First-principles data

crystal, space group, system, functional, remark, result
ScCl (scandium monochloride), "R-3m, rhombohedral", "two-dimensional structure, 3-layer-thick film", r2SCAN+rVV10, -, electron work function 4.42 eV
TaMnNi3Rh3, Amm2, -, r2SCAN, -, net magnetization 0.71 μB per atom
ScLaSe2, -, "thin film exposing the (11-20) face, thickness t ≈ 12 Å (ordered-cell indices)", MGGAC, -, electron work function 2.50 eV
alpha-VSr2O4, "I4/mmm, tetragonal", "Cl(O) (next to 1 V), substituted fraction x = 1/20", HSE03, -, net spin magnetization integrated over the cell 6 μB; maximum atom-resolved spin moment 1.045 μB
ScGe2 (scandium digermanide), "Cmcm, orthorhombic", "(100) face, t_film = 3.9 Å", PBEsol, -, electron work function 4.18 eV
Mg2SeI2, -, "V(Mg)^{0} in a sheet, 35-atom simulation cell", r2SCAN, -, electron work function 6.53 eV
V2CdCaO7, "C2, monoclinic", -, HSE06, -, theoretical density 3.823 g/cm3; average nearest-neighbor distance 1.800 Å; unit cell dimension a 7.156 Å; lattice parameter b 9.179 Å; c-axis length 4.969 Å; interaxial angle β in the conventional cell 102.8 deg
Ba2IrPdIn4, Amm2, "(010) surface, 6.8 Å film", PET-OMat-S (machine-learned potential), -, E_surf 0.67 J/m^2
Y2Pt3Cu, P63/mmc, -, BEEF-vdW, doubtful: it includes the strain energy of another functional's geometry, formation energy -0.94 eV/atom
YSi3, "I4/mmm, tetragonal", "Hf(Y) (site 1 of 2), dopant: Hf, 12.5%", r2SCAN+SOC, -, DOS near E_F (about ±0.4 eV) 0.347 states/eV per atom
V2Nb2C3, "R3m, rhombohedral", "W(Nb) (6-fold site), substituted fraction x = 1/8", optB86b-vdW, -, DOS near E_F (about ±0.4 eV) 0.573 states/eV per atom
Cu3AgPd2, -, "thin film exposing the (101) face, roughly 8 Å in thickness, a {310} face of the cubic parent, outermost copper substituted with nickel", LDA, -, net magnetization 0.09 μB per atom
Ga2Cu4LaCa2, "C2/m, monoclinic", "V(Ga)^{0}, relative to the pure elements, supercell of 27 atoms", r2SCAN, -, E_f 2.27 eV
Mo (molybdenum), -, "Cd(Mo), substituted fraction x = 1/32", LDA, doubtful, DOS near E_F (about ±0.4 eV) 0.643 states/eV per atom
(110) Nb4N5 surface, "I4/m, tetragonal", t_film = 9.7 Å, HSE06, -, calculated energy band gap 0.00 eV
SnSO, P213, -, PBEsol, -, optical absorption threshold at 10 per micron 1.800 eV; reflectivity at 589 nm 31.93 %; real part of the complex refractive index at 589 nm 3.456; real part of the complex refractive index at 193 nm 2.209; optical extinction coefficient at a wavelength of 193 nm 2.166